First-principles data

Compound & Method & Remark & Co-O distance in the transition state (breaking bond) [Å] & Magnitude of the transition state's imaginary frequency (rigid slab) [cm-1] & Net Bader charge on the adsorbate in the transition state [e] & Zero-point correction to the forward barrier [eV] \\
\hline
the reaction Co(CH2CHCH2)(CO)3* → Co(CH2CHCH2)(CO)2* + CO* on Co(0001) & rev-vdW-DF2 & it probably has a faster way to split; the saddle is mainly another motion than the bond's breaking & 2.21 & 28 & -1.15 & -0.01 \\